Formula  Case  Functional  Remark  Work function of the uncoated surface [eV]
bare Cu(111)  ordered monolayer of the thiol C11H24OS (R-SH → RS* + ½ H2, R = 11-hydroxyundecyl), 5.21 molecules per nm², 2 per cell  rev-vdW-DF2  not checked against measurements  5.07